{"compound": "ZB GaAs", "system": "magnesium–hydrogen complex (Mg(Ga)–Hᵢ), charge 0, Cs symmetry, local vibrational mode: the 5th highest of 5, shared by the defect's Mg and H", "method": "r²SCAN", "remark": "the cell may be too small", "harmonic isotopic frequency shift on replacing ²⁴Mg with ²⁶Mg at the defect's Mg site [cm⁻¹]": -4.0}
{"compound": "wurtzite GaN", "space_group": "P6₃mc", "system": "iron–lithium complex (Fe(Ga)–Liᵢ), charge 0, Cs symmetry, local vibrational mode: the highest of 6", "method": "r²SCAN", "harmonic isotope shift for ⁷Li → ⁶Li substitution at the defect Li site [cm⁻¹]": 30.9}